Simulation summary

CCSD(T)//ωB97X-D3(BJ) run on NF⁻ formation by electron attachment to gas-phase NFCl with loss of a neutral chlorine atom (remark: not checked against measurements) finished: thermodynamic energy threshold E_thr at 0 K = 1.74 eV
ωB97X-D3(BJ) run on the gas-phase abstraction TaBr5 + CH3 → TaBr4 + CH3Br finished: ΔS_rxn at 298 K and 1 bar = 21.2 J/(mol K), ZPE contribution to the enthalpy of reaction = 17.6 kJ/mol
rev-vdW-DF2//r2SCAN+rVV10 run on clean (0001) facet of Ru, reaction [C4H9S]* + HfCp(OMe)3 → OMe* + [C4H9S]Hf(C5H5)(OMe)2 (HfCp(OMe)3 = (cyclopentadienyl)trimethoxohafnium) at a full inhibitor layer of butanethiol (bound by BuSH → C4H9S* + ½ H2; 5.7 per nm²), 1.57 nm² of surface per supercell (remark: not checked against measurements; from a constrained structure, not a true saddle) finished: ETS relative to the separated reactants = 6.41 eV, activation energy from the adsorbed state = 6.86 eV
r2SCAN+rVV10 run on a 3-atom Ir cluster on α-cristobalite SiO2(101) with 4.9 single silanols per nm² (remark: this method missed its lab check; reactions weren't searched for, so a lower one may exist) finished: energy of the surface-bond-breaking configuration relative to the lowest-energy intact configuration = -0.43 eV
r2SCAN+rVV10 run on Al(111)/wz-Al0.67Sc0.33N(0001)/Al(111) heterostructure under short-circuit conditions, 8 cation planes thick, ordered alloy with zigzag chains of the rarer cation, fcc Al strained to fit the film, abrupt single-domain model, with 1/3 N removed for each outermost cation at its top interface, polarized toward the top interface (remark: not checked against measurements; an electrode reconstructed) finished: polarisation perpendicular to the film for its central atomic structure at E = 0, relative to the h-BN-like layered phase = 104.3 μC cm⁻², electric displacement field at the center of the film = 103.4 μC cm⁻², out-of-plane strain εzz in the middle of the film (vs. bulk at the same in-plane lattice constants) = -0.1 %
r2SCAN+rVV10 run on Pca2_1 Hf0.5Zr0.5O2 (100) slab in vacuum (6 cation layers), [001] polar axis, Hf and Zr on alternating atomic planes, NH3 adsorbed on both surfaces at 1 per 26 Å² each (remark: not checked against measurements) finished: average M–(μ_2-OH) bond length at the P− surface = 2.16 Å, avg. Bader partial charge of OH (bound to 2 cations, negative polar surface) = -0.70 e
r2SCAN-D4//PBE0-D3(BJ) run on gas-phase reaction Cd(NH2)2 → Cd(NH2) + NH2 (remark: not checked against measurements) finished: bond dissociation energy at 298 K (as an enthalpy) = 267.4 kJ/mol
transition-state theory on r2SCAN-D4//PBE0-D3(BJ) run on the gas-phase reaction Bi(NEt2)3 → BiH(NEt2)2 + EtN=CHMe (remark: not checked against measurements) finished: log10(k∞/s⁻¹) at 200 °C = -8.1, log10(k∞/s⁻¹) at 300 °C = -4.3, log10(k∞/s⁻¹) at 400 °C = -1.6
HSE06 on r2SCAN geometries run on amorphous form of In2O3, In atom (neighbours O at 2.05, 2.08, 2.12 and 2.33 Å; nearest metal In at 3.26 Å; 2.1 Å from the defect) with the most spin in its sphere at an O vacancy holding one H (charge 0; as H on metal; the missing O was bonded to 3 In; nearest metals In at 1.6 Å, In at 2.1 Å, In at 2.4 Å, In at 3.1 Å and In at 3.8 Å) (remark: not checked against measurements; a learned potential made the glass; this method's Ga and In couplings were 30 to 70% too small in two measured radicals; the isotropic part lacks core polarization; this form is never the stable one in HSE06) finished: a_iso(¹¹⁵In) = 1706 MHz, smallest-magnitude principal value of the ¹¹⁵In hyperfine tensor = 1639 MHz, principal hyperfine parameter Aii of ¹¹⁵In (second largest in magnitude) = 1641 MHz, ¹¹⁵In A-tensor principal value (largest by absolute value) = 1837 MHz
PBE0-D3(BJ)//ωB97X-D3(BJ) run on gas-phase abstraction Ir(EtCp)(chd) + OH → Ir(cyclo[C(CHCH3)CHCHCHCH])(chd) + H2O, chd: 1,3-cyclohexadiene (remark: the same calculation in ωB97M-V missed its lab check on activation energies) finished: activation enthalpy at 298 K relative to the separated reactants on the doublet surface = -30.0 kJ/mol
r2SCAN-D4//ωB97X-D3(BJ) run on the gas-phase dissociation AgCl → Ag + Cl (remark: not checked against measurements) finished: bond cleavage energy at 0 K = 3.18 eV
r2SCAN with half a core hole run on amorphous In-Ga-Zn-O (In:Ga:Zn = 2:1:1), O atom (neighbours Ga at 1.86 Å (which has 5 O), Zn at 1.87 Å (4 O), In at 2.05 Å (5 O); 2.51 Å from the defect) at an O vacancy (charge +2; the missing O was bonded to 2 In and 2 Zn; nearest metals Zn at 2.2 Å, Zn at 2.4 Å, In at 2.5 Å, In at 2.7 Å and Ga at 2.9 Å), smeared by 1 eV, energy axis anchored to the peak position measured for ZnO (remark: such values missed their lab check; a learned potential made the glass; includes a lasting rearrangement of the glass) finished: O K-edge onset energy (σ = 0.25 Mb) = 531.30 eV, O K-edge XAS centroid (528–548 eV) = 539.19 eV, X-ray absorption peak energy Ep (O K edge, 1st of 4 peaks) = 533.6 eV, E_peak (O K-edge XAS, 2nd of 4 peaks) = 535.7 eV, energy of the 3rd of 4 absorption maxima at the oxygen K edge = 541.6 eV, energy of the 4th of 4 peaks in the oxygen K-edge X-ray absorption spectrum = 546.0 eV
LAK run on hexagonal BNi6Si2 (P-62m), r²SCAN geometry finished: average Fermi velocity = 4.10 ×10⁵ m/s
LDA on r2SCAN+rVV10 geometries run on 180° domain wall parallel to (31-40) in BN (wurtzite, P6_3mc), IDB* structure, kink-kink separation 3.5 cells, kink-mediated wall motion using the existing kinks, ε_biax = -4% (⊥ polar axis) (remark: not checked against measurements) finished: domain wall formation energy per unit area = 1148.8 mJ/m²
RPBE-D3(0) on r2SCAN+rVV10 geometries run on one H2S molecule on free-standing graphene with a six-atom hole (one ring) whose 6 rim atoms are replaced by O (remark: r2SCAN+rVV10 missed its lab check on the few such cases measured) finished: energy of physisorption (negative if energetically favourable) = -0.240 eV
r2SCAN+rVV10//rev-vdW-DF2 run on SiHN(CH3)2 on Mo(110) (remark: the same calculation in rev-vdW-DF2 missed its lab check) finished: reaction energy of formation from gaseous CH4, NH3, SiH4 and H2 = -0.56 eV
r2SCAN+rVV10 run on single Mg adatom on a free-standing pristine 1T-HfS2 monolayer, at its adsorption site (remark: the spin state depends on the k-mesh) finished: local magnetic moment on the Mg atom from Hirshfeld partitioning = 0.02 μB, M_tot = 2 μB
RPBE-D3//r2SCAN+rVV10 run on TiCl4 adsorbed on bare rutile SnO2(110), coverage 0.78 per nm², reacted: split into TiCl3 (on O and Sn) and Cl (on Sn), 1 Ti-Cl bond opened (remark: not checked against measurements; depends on the slab's thickness; other products may be lower) finished: adsorption energy of the reacted state relative to the gas-phase molecule (negative if exothermic) = -2.79 eV
PBEsol + Boltzmann transport run on fluorite AuAl2(110) roughened by 0.5 monolayer of its own atoms on random lattice sites, averaged over 2 configurations, surface cell area 153 Å² (remark: the same calculation in r2SCAN missed its lab check on pure metals; the bare face reconstructs in this cell) finished: fraction of drift momentum lost in surface scattering, 1 - p (0 if specular) = 0.803, one surface's contribution to (ρ − ρ0)d in a thick film, averaged over all current directions = 14.11 μΩ cm nm, excess resistivity × film thickness per surface, thick-film limit, for current flow along [1-10] = 13.95 μΩ cm nm, excess resistivity × film thickness per surface, thick-film limit, for current flow along [001] = 14.27 μΩ cm nm
r2SCAN+rVV10 run on vacancy-compensated Be-doped wurtzite GaN (Be on 6.25% of cation sites, vacancies on 2.08% of N sites), zero stress, one Ga45Be3N47 special quasirandom structure (SQS) finished: cell volume normalized per cation site = 22.35 Å^3, c-to-a ratio = 1.632, mean wurtzite u value = 0.3766
r²SCAN run on wurtzite Al0.75Sc0.25N with 8.33% La on the cation sublattice, (0001) film, +1% biaxial strain, one Al32Sc12La4N48 SQS (remark: not checked against measurements) finished: ε⊥(0) relative to c at fixed strain = 10.98, ε33^S (static) = 15.33
CCSD(T)//ωB97X-D3(BJ) run on dissociative electron capture by gaseous VOBr3 to give VOBr2 + Br⁻ (remark: not checked against measurements; some of this molecule's thresholds have a large triples correction) finished: thermodynamic energy threshold E_thr at 0 K = -0.39 eV
r2SCAN (VASP) run on Al3Sc (Pm-3m), Mg on Al's site at the coherent twin boundary on (111), a mirror twin (remark: not checked against measurements; the reference site may not be converged) finished: E_seg at the site nearest the fault plane, negative for binding = 0.040 eV, E_seg at the most stable site near the fault, negative for binding = 0.014 eV
RPBE-D3//r2SCAN+rVV10 run on acetic acid adsorbed on bare amorphous InGaZnO4, molecular adsorption, coverage 0.86 nm⁻² (remark: not checked against measurements; one small patch, and a learned potential made the glass; at best metastable, as a reacted form is lower in r2SCAN+rVV10) finished: E_ads (negative for stable adsorption) = -1.35 eV